Computed values

| Compound | Space group | System | Functional | Result |
|---|---|---|---|---|
| delta2-MoN | - | shear strain of +5.4% between the [112̄0] and [11̄00] directions | PET-MAD-S 1.6 (machine-learned potential) | strain energy Es 10.88 meV per atom; shear stress τ 6.737 GPa |
| CrNbCN | P4/mmm | +1.6% biaxial strain in the (001) plane | SevenNet-l3i5 (machine-learned potential) | strain energy Es 10.37 meV per atom; avg. in-plane stress (+ = tension) 9.885 GPa |